DFT results

Q: What does DFT-r2SCAN give for Hf3Zr3O2 (space group C2) (remark: doubtful: it includes the strain energy of another functional's geometry)?
A: The heat of formation is -1.52 eV per atom.

Q: What does DFT-r2SCAN give for Na2TaNbO6 (space group R-3) (remark: doubtful: it includes the strain energy of another functional's geometry)?
A: The heat of formation is -2.86 eV per atom.

Task: estimate the DFT-PBE result for RhCo5Al6 (space group P4/mmm) (remark: doubtful: it includes the strain energy of another functional's geometry).
Answer: heat of formation -0.65 eV per atom

Task: estimate the PBE+D3(BJ) result for Mg5Zn3O8 (space group R3m) (remark: doubtful: it includes the strain energy of another functional's geometry).
Answer: heat of formation -2.21 eV per atom

Task: estimate the DFT (LDA) result for SnSi2O6 (space group C222) (remark: doubtful).
Answer: heat of formation -2.51 eV per atom

Q: What does PBE+U give for Rb2VWO6 (space group P4/mmm)?
A: The heat of formation is -2.16 eV per atom.

Q: What does MACE-MPA-0 (machine-learned potential) give for Ag2CoSnS4 (space group Fmm2)?
A: The heat of formation is -0.21 eV per atom.

When YAlO3 (perovskite, Pnma) is measured, the formation enthalpy is -1813.4 kJ/mol (298 K).
Task: estimate the DFT-PBE result for YAlO3 (space group R-3c).
Answer: heat of formation -3.28 eV per atom

Task: estimate the DFT-PBE result for ordered InP0.25As0.75 (space group P3m1).
Answer: heat of formation -0.22 eV per atom

Task: estimate the rSCAN result for In2GaAlAs4 (space group R3m) (remark: doubtful: it includes the strain energy of another functional's geometry).
Answer: heat of formation -0.43 eV per atom

Q: What does rev-vdW-DF2 give for ordered Ga0.5Al0.5As0.5Sb0.5 (space group R3m)?
A: The heat of formation is -0.22 eV per atom.

Q: What does vdW-DF-cx give for ordered VS1.5Te0.5 (space group P3m1) (remark: doubtful: it includes the strain energy of another functional's geometry)?
A: The heat of formation is -0.90 eV per atom.